Computed values

At the DFT-r2SCAN level, the Nd-Zn compound Nd2Zn17 (space group R-3m, rhombohedral) (remark: 4f moments left out) shows a net magnetic moment μ of 0.00 μ_B/atom. At the r2SCAN+rVV10 level, CuPt-ordered In0.5Al0.5P (space group R3m, rhombohedral) shows a theoretical derivative of the energy gap with respect to ln V of 1.92 eV, a band gap pressure coefficient of -24.0 meV per GPa and a theoretical derivative of the smallest direct bandgap with respect to ln V of -6.18 eV. At the DFT-r2SCAN level, TcTiLaKO6 (space group P1, triclinic) shows an atomic volume of 12.1 Å³/atom. At the DFT-HSE06 level, Sb2Te2S (space group R-3m, rhombohedral) shows a theoretical minimum vertical gap between the valence and conduction bands of 0.46 eV.